Calculated properties

formula, system, functional, aluminum–oxygen bond length [Å], surface–adsorbate Al–F bond length [Å]
clean α-Al2O3(0001) slab, "surface Al atom (bonded to 3 O, and to F of the adsorbate; 0.2 Å above the adsorbate-free surface's top heavy atom) beside intact adsorbed CF4, surface coverage 0.73 nm⁻²", r2SCAN+rVV10, 1.70, 2.05